Computed values

- HfTa2GeC2 (P63/mmc), (20-21) surface: r2SCAN meta-GGA surface energy σ 2.06 J/m^2